Calculated properties

crystal & space group & method & density of states at the Fermi level with spin-orbit coupling [per eV per atom] \\
\hline
CaPd$_{9}$Bi$_{2}$ & P4/mmm & DFT-r2SCAN & 0.28 \\